DFT results

Within r²SCAN, PbZrO4 (I4_1md) is found to have an atomic volume of 13.5 Å^3/atom. Within r²SCAN+D3(BJ), I substituting for S (site 2 of 3) in Re2S3Te (P-1) (1 in 18) is found to have a M_tot per cell of 1 Bohr magnetons and a largest on-site spin moment of 0.468 Bohr magnetons. Within r²SCAN, In substituting for Al in Ga2AlNP2 (I-4m2) (1 in 5) is found to have an a-axis length of 3.665 Å, a lattice constant c of 15.45 Å, an average distance from the dopant site to its 4 nearest neighbors of 2.466 Å and a ΔV/V (per-atom volumes) of 1.569 %. Be3Ba3AsP2H3 (R3) was studied in PBEsol, where its E_form equals -0.72 eV/atom.